Computed values

[r2SCAN] wurtzite MgTe (P63mc), (11-20) surface, 6.9 Å film (remark: doubtful: it includes the strain energy of another functional's geometry): surface energy = 0.4 J/m²
[MACE-MPA-0 (machine-learned potential)] cubic InP(110) slab (F-43m), film thickness 6.2 Å: surface energy = 0.6 J/m²; vs expt.: surface energy = 0.86 J/m² ((110) face, fracture surface energy)
[r2SCAN] MgAgAs-type AuPbY(110) slab, film thickness 4.8 Å (remark: doubtful: it includes the strain energy of another functional's geometry): surface energy = 1.1 J/m²
[LAK] wurtzite ZnS (P63mc), (10-10) surface, 10.0 Å film (remark: doubtful: it includes the strain energy of another functional's geometry): surface energy = 0.5 J/m²